Computed values

At the r2SCAN level, orthorhombic HgTl₂Se₂ [Pbam] shows a volume of 31.4 Å³/atom.

At the LDA level, tetragonal HgNa₂Se₂ [I4/mmm] shows a volume of 27.3 Å³/atom.

According to PBEsol, tetragonal Ir₂Nb₅Zr [P4̄m2] has a volume of 17.0 Å³/atom.

At the HSE06 level, Ag2In2Te3Se [Pc] shows a volume of 32.7 Å³/atom.